| Formula | Space group | Functional | Density of states N(E) averaged over approximately EF ± 0.2 eV [states/eV per atom] | Degree of spin polarisation around EF [%] | Largest single-site spin moment (m_max) [Bohr magnetons] |
|---|---|---|---|---|---|
| Mn3Ru3In2C2 | P4mm | GGA-PBEsol | 0.647 | -20.77 | 2.541 |